Computed values

HfCp2Cl2 adsorbed on Si(100)-(2×1), with one OH and one H on each dimer, and every OH on the same side of the row, adsorbed without dissociation, 0.85/nm² by HSE06-D3//r2SCAN+rVV10 (remark: not checked against measurements) -> adsorption energy (negative if bound) -0.98 eV
TiCl₄ on a single free h-BN sheet, adsorbed without dissociation, 0.74/nm² by rev-vdW-DF2//r2SCAN+rVV10 (remark: not checked against measurements) -> adsorption energy (negative if bound) -0.36 eV
NHNH adsorbed on Rh(211) by optB88-vdW//rev-vdW-DF2 (remark: the same calculation in rev-vdW-DF2 missed its lab check) -> adsorption energy (negative if bound) -2.53 eV, formation energy (against NH3(g) and H2(g)) 0.64 eV
AlH(N(CH₃)₂)2 on the Al/Rh-terminated RhAl(110) surface by optB88-vdW//rev-vdW-DF2 (remark: the same calculation in rev-vdW-DF2 missed its lab check) -> adsorption energy (negative if bound) -3.35 eV, formation energy (against Al(s), CH4(g), NH3(g) and H2(g)) 0.03 eV
benzene adsorbed on 4H-SiC(0001), with one OH on each top Si atom, adsorbed without dissociation, 1.02/nm² by rev-vdW-DF2//r2SCAN+rVV10 (remark: not checked against measurements; an idealized termination) -> adsorption energy (negative if bound) -0.38 eV
CH₂/CoSi₂(111) adsorption system, bare substrate with Si-Co-Si trilayer termination, adsorbed without dissociation, 0.91/nm² by rev-vdW-DF2 (remark: not checked against measurements) -> adsorption energy (negative if bound) -4.46 eV
CO₂ adsorbed on silanol-terminated α-quartz SiO₂(0001), 9.7 geminal Si–OH nm⁻², adsorbed without dissociation, 0.70/nm² by ωB97M-V//r2SCAN+rVV10 (remark: the same calculation in r2SCAN+rVV10 missed its lab check) -> adsorption energy (negative if bound) -0.24 eV
SiH₃Br surface species on a Mo₃Si(110) slab with silicon termination by r2SCAN+rVV10//rev-vdW-DF2 (remark: the same calculation in rev-vdW-DF2 missed its lab check; some starts fell apart, so it may be short-lived) -> adsorption energy (negative if bound) -1.75 eV, formation energy (against SiH4(g), HBr(g) and H2(g)) -2.52 eV
SiF₂/Mo(321) by rev-vdW-DF2 (remark: this method missed its lab check) -> adsorption energy (negative if bound) -2.97 eV, formation energy (against HF(g), SiH4(g) and H2(g)) -4.06 eV
Al(C2H5)2Cl adsorbed on Al-terminated Al3Ti(110) by optB88-vdW//rev-vdW-DF2 (remark: the same calculation in rev-vdW-DF2 missed its lab check; some starts fell apart, so it may be short-lived) -> adsorption energy (negative if bound) -1.29 eV, formation energy (against Al(s), CH4(g), HCl(g) and H2(g)) 0.21 eV
H2O adsorbed on Ru(10-15) precovered with 1.8 acac per nm², 1.69 nm² cell, acac: acetylacetonate by rev-vdW-DF2 (remark: this method missed its lab check on clean surfaces) -> adsorption energy (negative if bound) -1.18 eV
MoF₆/diamond(100)-(2×1) with one H on every dimer atom, adsorbed without dissociation, 0.99/nm² by rev-vdW-DF2//r2SCAN+rVV10 (remark: not checked against measurements; the gap nearly closes, so it's sensitive to the cell and method) -> adsorption energy (negative if bound) -0.46 eV